Calculated properties

intergranular diffusion of indium along the Σ3(112)[1-10] symmetrical tilt boundary of bcc molybdenum / r2SCAN meta-GGA (remark: this method missed its lab check) / activation energy for migration of the In–vacancy pair on Mo sites along [1-10]: 1.73 eV / activation energy for migration of the In–vacancy pair on Mo sites along [11-1]: 1.50 eV